AgCdSb (space group F-43m), (110) surface, 11.6 Å film by DFT-PBEsol => density of states N(E) averaged over approximately EF ± 0.2 eV 0.371 states/eV per atom
(111)-oriented Rh surface (space group Fm-3m), thickness t = 6.6 Å by DFT-PBEsol (remark: doubtful: the k-mesh, or the interpolation on it, may be too coarse) => density of states N(E) averaged over approximately EF ± 0.2 eV 1.630 states/eV per atom
KPtS6I (space group P312), (11-20) surface, 9.2 Å film by DFT-PBEsol (remark: doubtful: the average over energy may be far from the value at the Fermi level itself, and can even change the other way) => density of states N(E) averaged over approximately EF ± 0.2 eV 0.437 states/eV per atom
(11-20)-oriented PtCu surface (space group P-6m2), thickness t = 6.8 Å by DFT-PBE => density of states N(E) averaged over approximately EF ± 0.2 eV 0.777 states/eV per atom
(10-10)-oriented VTaC2 surface (space group R-3m), thickness t = 4.4 Å by DFT (LDA) => density of states N(E) averaged over approximately EF ± 0.2 eV 0.614 states/eV per atom
(010)-oriented ordered Zr1.5Ti0.5N surface (space group Amm2), thickness t = 3.8 Å by DFT-r2SCAN => density of states N(E) averaged over approximately EF ± 0.2 eV 0.860 states/eV per atom
TiSi, thin (010)-oriented layer, approximately 7 Å thick, with Al on the outermost Si sites by DFT-r2SCAN => density of states N(E) averaged over approximately EF ± 0.2 eV 0.808 states/eV per atom
(100)-oriented ZrTiN surface (space group Pmn2_1), thickness t = 4.7 Å by DFT-PBE => density of states N(E) averaged over approximately EF ± 0.2 eV 0.985 states/eV per atom
TaGe2 (space group P6222) by BLYP => density of states N(E) averaged over approximately EF ± 0.2 eV 0.379 states/eV per atom
Pd (space group Fm-3m), (110) surface, 5.5 Å film by DFT-PBEsol (remark: doubtful: the average over energy may be far from the value at the Fermi level itself, and can even change the other way) => density of states N(E) averaged over approximately EF ± 0.2 eV 2.302 states/eV per atom
(10-10)-oriented Sn2CGe surface (space group P6_3mc), thickness t = 16.9 Å by DFT-PBE => density of states N(E) averaged over approximately EF ± 0.2 eV 0.410 states/eV per atom
(110)-oriented fluorite-type AuGa2 surface, thickness t = 11.0 Å by PBE+D3 (remark: doubtful) => density of states N(E) averaged over approximately EF ± 0.2 eV 0.370 states/eV per atom